{"formula": "isolated Ni atom on suspended defect-free graphene, strained 2% biaxially in tension", "xc": "rev-vdW-DF2 on r2SCAN+rVV10 geometries", "remark": "the same calculation in r2SCAN+rVV10 missed its lab check", "adsorption energy at the most stable site, relative to the isolated atom (positive = bound) [eV]": 1.72, "transition-state energy for penetration relative to the free atom [eV]": 5.30}
{"formula": "Cu", "sg": "Fm-3m", "case": "Cl-H pair (Cl on Cu's site and interstitial H), 108-site supercell, 3.11 Å apart, sharing 3 host neighbours, H beside 6 Cu", "xc": "PBEsol on rescaled r2SCAN geometries", "remark": "not checked against measurements", "binding energy of the complex (positive if association is favoured) [eV]": 0.037}
{"formula": "one V atom on a defect-free, freestanding hexagonal SiO2 bilayer", "xc": "r2SCAN+rVV10", "remark": "this method missed its lab check", "adsorption energy at the most stable site, relative to the isolated atom (positive = bound) [eV]": 0.34, "transition-state energy for penetration relative to the free atom [eV]": 0.09, "energy change on moving one V atom from the bulk to its most stable site [eV]": 4.57, "energy at the through-sheet saddle point with respect to bulk vanadium [eV]": 5.00}
{"formula": "single Fe atom on suspended graphene with a hexavacancy (one C6 ring missing) whose 6 rim atoms are each saturated with one H", "xc": "HSE06+rVV10 on r2SCAN+rVV10 geometries", "remark": "the same calculation in r2SCAN+rVV10 missed its lab check", "adsorption energy at the most stable site, relative to the isolated atom (positive = bound) [eV]": 0.55, "most favorable site energy, adatom on the perfect sheet as reference [eV]": -0.41}
{"formula": "copper dialuminide", "sg": "I4/mcm", "case": "interstitial N-N pair, N atoms separated by 4.94 Å in a θ-phase supercell of 96 sites, each next to 4 Al, no host atom adjacent to both", "xc": "PBEsol on rescaled r2SCAN geometries", "remark": "not checked against measurements; may not be converged with the k-mesh", "binding energy of the complex (positive if association is favoured) [eV]": -0.011}
{"formula": "molybdenum", "sg": "Im-3m", "case": "complex of two titanium atoms replacing two molybdenum atoms, 3.14 Å pair in a 108-site cell, parent sites 3.15 Å apart, 4 host atoms common to both first shells", "xc": "PBEsol on rescaled r2SCAN geometries", "remark": "the same calculation in r2SCAN missed its lab check on indium's pairs in Cu and Ag", "binding energy of the complex (positive if association is favoured) [eV]": -0.102}
{"formula": "one Nb atom on free-standing monolayer h-BN with a divacancy", "xc": "r2SCAN+rVV10", "remark": "this method missed its lab check", "adsorption energy at the most stable site, relative to the isolated atom (positive = bound) [eV]": 9.10, "transition-state energy for penetration relative to the free atom [eV]": -8.03, "energy change on moving one Nb atom from the bulk to its most stable site [eV]": -2.33, "energy at the through-sheet saddle point with respect to bulk niobium [eV]": -1.26, "most favorable site energy, adatom on the perfect sheet as reference [eV]": -8.17, "energy relative to an adatom on the pristine sheet at the transition state for passing through [eV]": -7.10}
{"formula": "Au single atom on pristine 1H-phase MoSe2 monolayer, free-standing", "xc": "rev-vdW-DF2 on r2SCAN+rVV10 geometries", "remark": "the same calculation in r2SCAN+rVV10 missed its lab check", "adsorption energy at the most stable site, relative to the isolated atom (positive = bound) [eV]": 0.94, "transition-state energy for penetration relative to the free atom [eV]": 2.99}
{"formula": "lone Cr atom on a substrate-free pristine 1T-HfSe2 single layer", "xc": "rev-vdW-DF2 on r2SCAN+rVV10 geometries", "remark": "the same calculation in r2SCAN+rVV10 missed its lab check", "adsorption energy at the most stable site, relative to the isolated atom (positive = bound) [eV]": 2.43}
{"formula": "one Hf atom on free-standing monolayer 1H-MoS2 with two neighbouring S vacancies in the upper face", "xc": "HSE06+rVV10 on r2SCAN+rVV10 geometries", "remark": "the same calculation in r2SCAN+rVV10 missed its lab check", "adsorption energy at the most stable site, relative to the isolated atom (positive = bound) [eV]": 7.38, "transition-state energy for penetration relative to the free atom [eV]": -3.30, "most favorable site energy, adatom on the perfect sheet as reference [eV]": -4.75, "energy relative to an adatom on the pristine sheet at the transition state for passing through [eV]": -0.67}
{"formula": "individual Na atom on a free-standing 1H-WSe2 membrane with a single-atom W vacancy", "xc": "HSE06+rVV10 on r2SCAN+rVV10 geometries", "remark": "the same calculation in r2SCAN+rVV10 missed its lab check", "adsorption energy at the most stable site, relative to the isolated atom (positive = bound) [eV]": 2.94, "transition-state energy for penetration relative to the free atom [eV]": -1.79, "most favorable site energy, adatom on the perfect sheet as reference [eV]": -2.21, "energy relative to an adatom on the pristine sheet at the transition state for passing through [eV]": -1.06}
{"formula": "isolated scandium atom on a free-standing hexagonal BN monolayer with a single boron vacancy", "xc": "RPBE on r2SCAN+rVV10 geometries", "remark": "the same calculation in r2SCAN+rVV10 missed its lab check", "adsorption energy at the most stable site, relative to the isolated atom (positive = bound) [eV]": 11.04, "transition-state energy for penetration relative to the free atom [eV]": -8.96, "most favorable site energy, adatom on the perfect sheet as reference [eV]": -11.11, "energy relative to an adatom on the pristine sheet at the transition state for passing through [eV]": -9.03}
{"formula": "one Ir atom on free-standing monolayer 1H-WSe2 with one W vacancy", "xc": "r2SCAN+rVV10", "remark": "this method missed its lab check", "adsorption energy at the most stable site, relative to the isolated atom (positive = bound) [eV]": 9.84, "transition-state energy for penetration relative to the free atom [eV]": -5.31, "energy change on moving one Ir atom from the bulk to its most stable site [eV]": -2.25, "energy at the through-sheet saddle point with respect to bulk iridium [eV]": 2.27, "most favorable site energy, adatom on the perfect sheet as reference [eV]": -7.29, "energy relative to an adatom on the pristine sheet at the transition state for passing through [eV]": -2.76}
{"formula": "one Cu atom on free-standing monolayer 1H-MoS2 with a 21.8° tilt boundary of pentagons and heptagons, with Mo-Mo bonds", "xc": "r2SCAN+rVV10", "remark": "this method missed its lab check", "adsorption energy at the most stable site, relative to the isolated atom (positive = bound) [eV]": 3.89, "transition-state energy for penetration relative to the free atom [eV]": -2.75, "energy change on moving one Cu atom from the bulk to its most stable site [eV]": 0.25, "energy at the through-sheet saddle point with respect to bulk copper [eV]": 1.39, "most favorable site energy, adatom on the perfect sheet as reference [eV]": -2.11, "energy relative to an adatom on the pristine sheet at the transition state for passing through [eV]": -0.97}
{"formula": "isolated W atom on substrate-free 1H-MoS2 single layer with two side-by-side through-thickness S divacancies", "xc": "rev-vdW-DF2 on r2SCAN+rVV10 geometries", "remark": "the same calculation in r2SCAN+rVV10 missed its lab check", "adsorption energy at the most stable site, relative to the isolated atom (positive = bound) [eV]": 6.93, "transition-state energy for penetration relative to the free atom [eV]": -4.98, "most favorable site energy, adatom on the perfect sheet as reference [eV]": -4.79, "energy relative to an adatom on the pristine sheet at the transition state for passing through [eV]": -2.84}
{"formula": "one niobium atom on free-standing monolayer 1H-MoS2 with oxygen in place of one sulfur of the upper face", "xc": "HSE06+rVV10 on r2SCAN+rVV10 geometries", "remark": "the same calculation in r2SCAN+rVV10 missed its lab check; a lower state that displaces an atom of the sheet isn't counted", "adsorption energy at the most stable site, relative to the isolated atom (positive = bound) [eV]": 3.52, "most favorable site energy, adatom on the perfect sheet as reference [eV]": -0.84}
{"formula": "NiAl", "sg": "Pm-3m", "case": "Ti-Ti pair (Ti on Al's site), CsCl type structure, 108-site supercell, 2.95 Å apart, on lattice sites 2.86 Å apart, sharing 4 host neighbours", "xc": "PBEsol on rescaled r2SCAN geometries", "remark": "not checked against measurements", "binding energy of the complex (positive if association is favoured) [eV]": -0.183}
{"formula": "one Mo atom on free-standing graphene with a single C vacancy, at 6% biaxial tension", "xc": "r2SCAN+rVV10", "remark": "this method missed its lab check", "adsorption energy at the most stable site, relative to the isolated atom (positive = bound) [eV]": 8.16, "transition-state energy for penetration relative to the free atom [eV]": -6.51, "energy change on moving one Mo atom from the bulk to its most stable site [eV]": -2.17, "energy at the through-sheet saddle point with respect to bulk molybdenum [eV]": -0.52, "most favorable site energy, adatom on the perfect sheet as reference [eV]": -7.52, "energy relative to an adatom on the pristine sheet at the transition state for passing through [eV]": -5.87}
{"formula": "free-standing monolayer 1H-MoS2 with three empty S columns encircling one ring and one adsorbed Bi atom", "xc": "HSE06+rVV10 on r2SCAN+rVV10 geometries", "remark": "the same calculation in r2SCAN+rVV10 missed its lab check", "adsorption energy at the most stable site, relative to the isolated atom (positive = bound) [eV]": 4.31, "transition-state energy for penetration relative to the free atom [eV]": -2.96, "most favorable site energy, adatom on the perfect sheet as reference [eV]": -3.94, "energy relative to an adatom on the pristine sheet at the transition state for passing through [eV]": -2.59}
{"formula": "isolated Cs atom on substrate-free 1H-MoS2 single layer with two side-by-side through-thickness S divacancies", "xc": "rev-vdW-DF2 on r2SCAN+rVV10 geometries", "remark": "the same calculation in r2SCAN+rVV10 missed its lab check", "adsorption energy at the most stable site, relative to the isolated atom (positive = bound) [eV]": 3.17, "transition-state energy for penetration relative to the free atom [eV]": 2.64, "most favorable site energy, adatom on the perfect sheet as reference [eV]": -1.32, "energy relative to an adatom on the pristine sheet at the transition state for passing through [eV]": 4.48}
{"formula": "Cs single atom on pristine 1H-phase NbS2 monolayer, free-standing", "xc": "rev-vdW-DF2", "remark": "the same calculation in r2SCAN+rVV10 missed its lab check", "adsorption energy at the most stable site, relative to the isolated atom (positive = bound) [eV]": 3.77, "transition-state energy for penetration relative to the free atom [eV]": 10.03, "energy change on moving one Cs atom from the bulk to its most stable site [eV]": -3.05, "energy at the through-sheet saddle point with respect to bulk cesium [eV]": 10.74}
{"formula": "Ca atom adsorbed on free-standing defective graphene with a tetravacancy, one C and its first-neighbour shell being absent", "xc": "HSE06+rVV10 on r2SCAN+rVV10 geometries", "remark": "the same calculation in r2SCAN+rVV10 missed its lab check", "adsorption energy at the most stable site, relative to the isolated atom (positive = bound) [eV]": 4.14, "transition-state energy for penetration relative to the free atom [eV]": -3.31, "most favorable site energy, adatom on the perfect sheet as reference [eV]": -3.23, "energy relative to an adatom on the pristine sheet at the transition state for passing through [eV]": -2.41}
{"formula": "individual Pd atom on substrate-free graphene with an isolated C monovacancy", "xc": "rev-vdW-DF2 on r2SCAN+rVV10 geometries", "remark": "the same calculation in r2SCAN+rVV10 missed its lab check", "adsorption energy at the most stable site, relative to the isolated atom (positive = bound) [eV]": 5.40, "transition-state energy for penetration relative to the free atom [eV]": -2.13, "most favorable site energy, adatom on the perfect sheet as reference [eV]": -4.10, "energy relative to an adatom on the pristine sheet at the transition state for passing through [eV]": -0.82}
{"formula": "ruthenium aluminide", "sg": "Pm-3m", "case": "interstitial O-O pair, CsCl type structure, 108-site supercell, 2.38 Å apart, sharing 1 host neighbour, each O beside 2 Al and 2 Ru", "xc": "r2SCAN meta-GGA", "remark": "not checked against measurements; the interaction reaches far, so further shells and periodic images may matter", "binding energy of the complex (positive if association is favoured) [eV]": -0.299}